{"formula": "Ir(111) clean surface", "case": "reaction NMe2* → MeN=CH2* + H* (ligand's decomposition on a metal; following HNMe2 → NMe2* + H), 1.02 nm² surface cell", "xc": "rev-vdW-DF2//r2SCAN+rVV10", "remark": "not checked against measurements", "reaction energy [eV]": -0.29, "reaction energy (to the product, at the best site found) [eV]": -0.39}
{"formula": "the reaction CH3NCH2* → CH2NCH2* + H* on Mo/Si-terminated tetragonal MoSi2(110)", "xc": "RPBE//rev-vdW-DF2", "remark": "not checked against measurements", "reaction energy (each species adsorbed separately) [eV]": 0.64}
{"formula": "α-quartz SiO2(0001) with 9.7 geminal silanols per nm²", "case": "etch step (*O)SiF3 + CF4(g) → *OCF3 + SiF4(g) (CF4 breaking the last Si-O back bond; once the site has reacted with 1 HF), 1.44 nm² cell", "xc": "rev-vdW-DF2//r2SCAN+rVV10", "remark": "not checked against measurements", "reaction energy (from the separated reactants to the separated products) [eV]": 0.06}
{"formula": "dissociation step O2(a) → 2 O(a) on Ru(0001) bearing an adlayer of 1.9 EtCp per square nanometre", "case": "surface cell area 1.59 nm²", "xc": "rev-vdW-DF2", "remark": "not checked against measurements; an adsorbed state may be short-lived", "reaction energy (each species adsorbed separately) [eV]": -3.35}
{"formula": "reaction Co(tmeda)(C2H5)Cl* + H* → Co(tmeda)Cl* + C2H6* on Al/Co-terminated CoAl(110)", "case": "tmeda: tetramethylethylenediamine", "xc": "r2SCAN+rVV10//rev-vdW-DF2", "remark": "this method puts whole depositions too far uphill; the energy of spin polarization is rev-vdW-DF2's; the program warned about an electronic state; the slab's lower magnetic state isn't used", "reaction energy (each species adsorbed separately) [eV]": -0.52}
{"formula": "the reaction SiClF3* → SiF3* + Cl* on Ni-terminated δ-Ni2Si(100) (axes b < a < c)", "xc": "RPBE//rev-vdW-DF2", "remark": "not checked against measurements", "reaction energy (each species adsorbed separately) [eV]": -0.71}
{"formula": "elementary step C2H5* → CH3CH* + H* at the Co/Si-terminated (100) surface of CoSi", "xc": "rev-vdW-DF2", "remark": "not checked against measurements", "reaction energy (each species adsorbed separately) [eV]": 0.31}
{"formula": "bare W(110)", "case": "reaction Mo(CO)6 → Mo(CO)5* + CO* at a full inhibitor layer of trichloro(propyl)silane (bound by Si(nPr)Cl3 → SiC3H7* + 3 Cl*; 1.3 per nm²), less one molecule per cell,, 1.48 nm² cell", "xc": "optB88-vdW//r2SCAN+rVV10", "remark": "not checked against measurements", "reaction energy (from the separated reactants to the adsorbed products) [eV]": -5.00}